ωB97X-D3(BJ) gives gas-phase ligand exchange between WOCl4 and Ga(CH3)3 to form WO(CH3)Cl3 and Ga(CH3)2Cl a W–Cl bond distance (reacting bond, first reactant) of 2.28 Å, a BO_Mayer(W–Cl) of the reacting bond in reactant 1 of 1.10, a Hirshfeld charge of W in the first reactant of 0.69 e, an internuclear distance of the reacting Ga–C bond in the second reactant of 1.97 Å, a Mayer bond order of the reacting Ga-C bond in the second reactant of 1.03 and a Ga Hirshfeld charge (reactant 2) of 0.52 e.